Σ57 (871)[-111] symmetric tilt grain boundary in fcc Cu | DFT-r2SCAN (remark: this method missed its lab check; a lower structure may exist; may depend on the cell's size) | grain boundary energy (γgb): 0.668 J m-2 | Vxs/A: 0.17 angstrom
Σ7 (111) twist grain boundary in fcc Ag | DFT-r2SCAN (remark: this method missed its lab check) | grain boundary energy (γgb): 0.211 J m-2 | Vxs/A: 0.15 angstrom
Σ25 (430)[001] symmetric tilt grain boundary in CsCl-type IrAl | DFT-r2SCAN (remark: not checked against measurements; a lower structure may exist) | grain boundary energy (γgb): 1.393 J m-2 | Vxs/A: 0.39 angstrom
Σ11 (113)[1-10] symmetric tilt grain boundary in bcc W | DFT-r2SCAN (remark: this method missed its lab check) | grain boundary energy (γgb): 2.599 J m-2 | Vxs/A: 0.32 angstrom
Σ57 (227)[1-10] symmetric tilt grain boundary in CsCl-type RuAl | RPBE (remark: not checked against measurements) | GBE (grain boundary energy): 1.633 J m-2
Σ11 (332)[1-10] symmetric tilt grain boundary in bcc Nb | DFT-r2SCAN (remark: this method missed its lab check) | grain boundary energy (γgb): 1.083 J m-2 | Vxs/A: 0.05 angstrom
Σ51(551)[1-10] symmetric tilt GB in fcc Au | DFT-PBEsol (remark: the same calculation in r2SCAN missed its lab check; a lower structure may exist) | GBE (grain boundary energy): 0.436 J m-2
Σ67 (972)[-111] symmetric tilt grain boundary in fcc Al | DFT-r2SCAN (remark: this method missed its lab check) | grain boundary energy (γgb): 0.627 J m-2 | Vxs/A: 0.42 angstrom